GGA-PBEsol predicts that NbZrCN (P4/mmm, tetragonal) (at 4 GPa) has a ΔV/V of -1.333 %. GGA-PBEsol predicts that NaAsTe2 (P4/mbm, tetragonal) (at 1.5 GPa) has a ΔV/V of -7.469 %. GGA-PBE predicts that w-aluminum nitride (at 9 GPa) has a ΔV/V of -4.198 %. GGA-PBE predicts that calcite-type sodium nitrate (at 1.5 GPa) has a ΔV/V of -5.122 %. GGA-PBE predicts that HfZrO4 (P-4m2) (at 4 GPa) has a ΔV/V of -2.230 %. GGA-PBEsol predicts that Hf2TiO6 (I4/mmm, tetragonal) (at 4 GPa) has a ΔV/V of -1.436 %. GGA-PBEsol gives ordered ScIn0.5Ga0.5O3 (P-6m2, hexagonal) (at 6 GPa) a ΔV/V of -3.093 %. GGA-PBEsol predicts that TiSi2C2Sn (P3m1, trigonal) (at 2 GPa) has a ΔV/V of -1.356 %. GGA-PBEsol predicts that YTaO4 (yttrium tantalate) (P-4m2, tetragonal) (at 4 GPa) has a ΔV/V of -2.031 %. GGA-PBEsol gives ordered ZnS0.5Se0.5 (P3m1, trigonal) (at 1 GPa) a ΔV/V of -1.344 %. GGA-PBE predicts that EuPd2Ge2 (P4/nmm) (at 12 GPa) has a ΔV/V of -9.540 %. r²SCAN gives HfNb2N3 (P-3m1, trigonal) (at 5 GPa) a ΔV/V of -1.562 %.